DFT results

| crystal | space group | case | theory | remark | result |
|---|---|---|---|---|---|
| Sb2Se2Te | - | two-dimensional crystal, bilayer, 180° twist, Se on top of Te | PBE+D3(BJ) | - | electron affinity (EA) 4.6 eV |
| BiAsSe2Te | - | two-dimensional crystal | DFT (LDA) | - | computed electronic band gap 0.7 eV |
| cobalt chloride | - | two-dimensional crystal, untwisted bilayer, Cl over a subsurface Cl site of the other layer | rev-vdW-DF2 | - | largest local magnetic moment (spin contribution) 2.482 μB; bilayer binding energy 0.231 J m-2 |
| indium monosulfide | - | two-dimensional crystal | PBEsol+D3(BJ) | - | computed minimum direct band gap 1.867 eV |
| bismuth sulfide | - | two-dimensional crystal | PBEsol+D3(BJ) | - | electron affinity (EA) 5.1 eV |
| ordered Mg0.25Cd0.25Zn0.5Te | P3m1, trigonal | 2/2 superlattice | DFT-PBEsol | - | mass density 5.272 g/cm³; average nearest-neighbor distance 2.671 Å; lattice parameter a 4.403 Å; c 29.19 Å; average distance d_avg from Cd to the 4 nearest atoms 2.769 Å; average distance d_avg from Mg to the 4 nearest atoms 2.757 Å |
| lead chloride | - | two-dimensional crystal, untwisted bilayer, Cl over a subsurface Cl site of the other layer | rev-vdW-DF2 | - | electron affinity (EA) 4.6 eV |
| Pd2GeSi | Pmc21 | - | DFT-PBE | - | E_form -0.5 eV atom⁻¹ |
| VGeSe4 | P-3m1, trigonal | 1/1 superlattice | optB86b-vdW | doubtful: it includes the strain energy of another functional's geometry | E_form -0.4 eV atom⁻¹ |
| TaRuRhCo | Pmmm, orthorhombic | - | DFT (LDA) | - | density of states within about 0.4 eV of the Fermi energy 0.912 states/eV per atom |
| ordered Ba0.5Ca0.5NbO3 | Amm2, orthorhombic | - | LAK | doubtful | density of states within about 0.4 eV of the Fermi energy 0.257 states/eV per atom |
| BiSbSTe2 | - | two-dimensional crystal | HSE06@PBE | - | computed minimum direct band gap 1.542 eV |
| GeSe2 | P-3m1 | - | DFT (LDA) | - | density of states within about 0.4 eV of the Fermi energy 0.322 states/eV per atom |
| SnSSe | - | two-dimensional crystal, bilayer, 180° twist, S on top of S | HSE03 | - | computed electronic band gap 1.2 eV |
| AuInSe2 | - | two-dimensional crystal, bilayer, 180° twist, Au on top of Se | DFT (LDA) | doubtful | E_vac − EF 4.7 eV |
| BAlSbAs | Pm | 3 + 3 superlattice | PET-OMat-S (machine-learned potential) | - | E_form 0.2 eV atom⁻¹ |
| KLaHfTiO6 | Pm, monoclinic | 1/1 superlattice | optB88-vdW | doubtful | directionally averaged hole effective mass (harmonic mean) 1.380 m0 |
| ordered Zn0.25Cd0.25Hg0.5S0.5Te0.5 | P3m1, trigonal | 2/2 superlattice | DFT (LDA) | - | cell volume per atom 27 Å³/atom |
| TaSbNb2C2S2 | Pmm2, orthorhombic | 1/1 superlattice | DFT-r2SCAN | - | density of states within about 0.4 eV of the Fermi energy 0.266 states/eV per atom |
| W6ReMo | P2/m, monoclinic | 1/1 superlattice | PW91 | - | E_form 0.0 eV atom⁻¹ |
| TaWCN | P3m1, trigonal | 1/1 superlattice | PET-OMat-S (machine-learned potential) | - | B0 235 GPa |
| MoSeTe | P-6m2, hexagonal | - | PBE+D3(BJ) | - | B0 53 GPa |
| Fe2CoPt | Pmmm, orthorhombic | - | EAM (force field) | - | cell volume per atom 12 Å³/atom |
| MnCuCdAl | P4mm | - | DFT-PBEsol | - | lattice parameter a 2.833 Å; c 7.105 Å; mass density 7.508 g/cm³; average nearest-neighbor distance 2.608 Å; average distance d_avg from Al to the 12 nearest atoms 2.645 Å |